formula	symmetry	system	theory	remark	result
HfZrN2	P4/mmm	(110) surface, 11.3 Å film	DFT-PBEsol	-	electron work function 2.4 eV
Nb5Se4	I4/m, #87	point defect Nb_Se^0, 27-atom cell	optB88-vdW	-	electronic DOS in a window of about ±0.4 eV centered on the Fermi energy 0.555 states/eV per atom
CsPbI3	I4/mcm, #140	point defect S_I (4-fold site), 16.7% S	DFT-HSE06	doubtful	cell spin magnetic moment 0.000 μB; maximum atom-resolved spin moment 0.000 μB
MnBi2S2Te2	R3m, #160	point defect Sn_Bi (next to 6 S), 25% Sn	rev-vdW-DF2	-	cell spin magnetic moment 9.041 μB; maximum atom-resolved spin moment 4.125 μB